Calculated properties

Formula & Case & Functional & Remark & Segregation energy from the film's middle (negative if favorable) [eV per Y] \\
\hline
unsupported 6-cation-layer ZrO$_2$ ($\bar{1}$11) slab cleaved from the monoclinic P21/c phase & 2×1 cell with bare faces: 2 Y substituted for Zr, 1 V_O, 89 Å² cell, dopant layer = 2nd cation layer from the surface & r²SCAN on r²SCAN+rVV10 geometries & the same calculation in r2SCAN+rVV10 missed its lab check; includes a move of the O vacancy to the surface & -0.298 \\